Calculated properties

We ran r2SCAN+rVV10 on the reaction O-H* + O-Ta(NMe2)4* → (O)2Ta(NMe2)3* + HNMe2 (later ligand exchange; following O-H* + Ta(NMe2)5 → O-Ta(NMe2)4* + HNMe2; the grafted Ta is bonded to one O of the surface) on α-cristobalite SiO₂(101) surface with 4.9 single silanol groups/nm² (cell area 1.63 nm²) and found that its calculated E_gap (thin slab, incl. surface states, before reaction) is 3.81 eV and its calculated thin-slab Eg including surface states after reaction and desorption of any gaseous byproduct is 3.23 eV.
We ran HSE06-D3(BJ)//r2SCAN+rVV10 on the etch step (*N)3Si(OH) + H2O(g) + H2O(g) → (*N)2Si(OH)2 + *NH + H2O(g) (H2O breaking the Si-N back bond, with a second H2O as the proton's relay) on β-phase Si₃N₄ (101̄0) surface functionalized with NH₂ at 4.5 groups/nm² and NH at 4.5 groups/nm² (cell area 1.32 nm²) and found that its calculated electronic gap of the starting thin slab model, counting surface states is 4.79 eV, its slab valence band maximum (VBM) including surface states, relative to vacuum, before reaction is -5.65 eV, its lowest unoccupied level of the slab relative to the vacuum level before reaction is -0.87 eV, its calculated energy gap Eg of the thin slab with its surface states at the transition state is 4.44 eV, its calculated Eg (thin slab with surface states, after the step, any gaseous product desorbed) is 4.49 eV and its E_HOMO of the reacted slab (E_vac = 0, any gas product removed) is -5.35 eV.
We ran r2SCAN+rVV10 on the etch step (*Si)(*SiH)2SiH + Cl2(g) → (*SiH)2SiHCl + *SiCl (Cl2 breaking the Si-Si back bond) on Si(110), with one H on each top Si atom (1.25 nm² cell) (remark: its k-points omit Γ, so the gap may be too wide) and found that its calculated electronic gap of the starting thin slab model, counting surface states is 2.07 eV and its calculated Eg (thin slab with surface states, after the step, any gaseous product desorbed) is 2.10 eV.
We ran r2SCAN+rVV10 on the etch step (*Ge)2(*SiH)Ge• + C2F6(g) → (*Ge)2(*SiH)GeF + CF3(CF2)(g) (the dangling bond taking F from C2F6) on Si0.5Ge0.5(100)-(2×1), with one H on each dimer atom (1.22 nm² cell) (remark: its k-points omit Γ, so the gap may be too wide; one random arrangement of the alloy) and found that its calculated electronic gap of the starting thin slab model, counting surface states is 0.89 eV, its calculated energy gap Eg of the thin slab with its surface states at the transition state is 0.79 eV and its calculated Eg (thin slab with surface states, after the step, any gaseous product desorbed) is 1.65 eV.
When the reaction N-H* + Si2Cl6 → N-Si(SiCl3)Cl2* + HCl (first ligand exchange; SiCl3 = trichlorosilyl) on AlN(101̄0) slab whose top Al atoms each carry one NH₂ and whose top N atoms each carry one H (cell area 0.93 nm²) is calculated with HSE06-D3(BJ)//r2SCAN+rVV10, the calculated E_gap (thin slab, incl. surface states, before reaction) is 4.89 eV, the highest occupied orbital energy E_HOMO of the unreacted slab (vacuum level at zero) is -5.95 eV, the slab LUMO energy relative to vacuum before the reaction step is -1.06 eV, the calculated thin-slab Eg including surface states after reaction and desorption of any gaseous byproduct is 4.87 eV, the post-reaction HOMO level of the slab relative to E_vac (any gaseous by-product removed) is -6.66 eV and the lowest unoccupied eigenvalue of the final-state slab (E_vac = 0, any gas-phase product removed) is -1.79 eV.
We ran HSE06-D3(BJ)//r2SCAN+rVV10 on the etch step (*NH)(*O)Si(OH)2 + H2O(g) + H2O(g) → (*NH)Si(OH)3 + *OH + H2O(g) (H2O breaking the Si-O back bond, with a second H2O as the proton's relay; once the site has reacted with 1 H2O) on a-Si₂N₂O slab carrying 1.7 NH₂, 3.4 OH and 3.4 NH per nm² of surface (four-coordinate Si site, Si-O = 1.62/1.63/1.66 Å and Si-N = 1.71 Å in the initial state, 1.66 Å bond dissociates, 1.18 nm² periodic cell) (remark: one patch of a glass that a learned potential made; one site of one small amorphous model; the surface is metastable, as it has a lower form) and found that its calculated electronic gap of the starting thin slab model, counting surface states is 5.05 eV, its slab valence band maximum (VBM) including surface states, relative to vacuum, before reaction is -5.99 eV and its lowest unoccupied level of the slab relative to the vacuum level before reaction is -0.94 eV.
We ran HSE06-D3(BJ)//r2SCAN+rVV10 on the reaction O-H* + AsCl3 → O-AsCl2* + HCl (first ligand exchange) on hydroxylated α-Al₂O₃(0001) with 15.3 bridging OH per nm² (cell area 1.37 nm²) and found that its calculated E_gap (thin slab, incl. surface states, before reaction) is 5.65 eV, its highest occupied orbital energy E_HOMO of the unreacted slab (vacuum level at zero) is -6.32 eV, its slab LUMO energy relative to vacuum before the reaction step is -0.67 eV, its calculated thin-slab Eg including surface states after reaction and desorption of any gaseous byproduct is 5.70 eV, its post-reaction HOMO level of the slab relative to E_vac (any gaseous by-product removed) is -7.32 eV and its lowest unoccupied eigenvalue of the final-state slab (E_vac = 0, any gas-phase product removed) is -1.62 eV.
When the reaction SiH3(NiPr2) → SiH3* + NiPr2* (dissociative adsorption) on bare GaN(10-10) (0.99 nm² cell) is calculated with r2SCAN+rVV10, the calculated E_gap (thin slab, incl. surface states, before reaction) is 1.91 eV.